Computed values

Crystal  Symmetry  System  Method  Remark  Result
ThRh₄B₄(001) surface  P4₂/nmc  -  r2SCAN  on (001), C next to Th, H to B and Th  r²SCAN barrier height Eb for dissociative chemisorption of gaseous CH₄ 0.88 eV; r2SCAN activation energy for dissociation of adsorbed CH₄ 1.12 eV; energy of the CH₄ dissociation transition state with the r2SCAN functional 0.88 eV; final-state energy for CH₄ dissociation onto adjacent sites (r2SCAN) 0.11 eV
NaNbO₂(0001) surface  P6₃/mmc  -  r2SCAN+rVV10  -  ionization potential (IP) 2.82 eV
ScTi₄N₅  Immm  -  r2SCAN  -  degree of elongation of the equilibrium particle shape 1; flatness of the Wulff polyhedron 1.01; Wulff-averaged surface energy 1.456 J m-2; energy of formation of a 5 nm nanocrystal -1.846 eV atom⁻¹; equilibrium crystal shape (ECS) sphericity Ψ 0.81
B4 magnesium sulfide  -  -  r2SCAN+rVV10  -  hole effective mass in the lightest direction 0.57 mₑ; hole effective mass in the heaviest direction 3.27 mₑ; magnitude of the exchange splitting of the valence band edge 0.00 eV; splitting between the top two valence bands at the VBM 0.12 eV
CaCu₃Sn₄O₁₂  Im-3  -  r2SCAN+U  -  incompressibility 202 GPa
La₆Sn₃O₂  Cmmm  -  r2SCAN+rVV10  -  average volume per atom 30.1 Å^3/atom
Y9In3N2  P-3m1  -  r2SCAN  -  shear modulus G 44 GPa; Young's modulus of elasticity 109 GPa
PbGe₂I₆  R-3m  -  a fit to the RPA's screening (on r2SCAN's bands)  -  inverse screening radius 1.13 Å⁻¹
Ag2CdSiSe3S  Cm  N on Se's site  the study of a defect (r2SCAN+rVV10, against HSE06's band edges)  -  ΔHf of the defect at EF = E_VBM + Eg/2 in its most favorable growth limit 2.58 eV
Hf5Ru3  P4/mmm  (110) surface, slab: large  RPBE  -  CO adsorption energy using the revised PBE functional of Hammer, Hansen and Nørskov -2.339 eV
Nb₄ZnGaC₂  P-6m2  -  r2SCAN  -  magnetic moment per atom 0.00 μ_B/atom
Ag16GaB15Se32  I-4  -  r2SCANh  -  average volume per atom 19.3 Å^3/atom
InGaO₃  Ibca  -  r2SCAN  -  ΔHf -1.91 eV atom⁻¹
GdSn₃(111) surface  Pm-3m  -  RPBE  -  E_ads(H) from RPBE 0.50 eV; OH adsorption energy using the revised PBE functional of Hammer, Hansen and Nørskov -0.61 eV; difference in adsorption energy (H minus OH) calculated with the RPBE functional 1.11 eV
ZrGa2  Cmmm  (010) surface  RPBE  -  RPBE molecular adsorption energy of N₂ -0.43 eV
Sc8RuCu2  C2/m  -  r2SCAN  -  ΔHf -0.26 eV atom⁻¹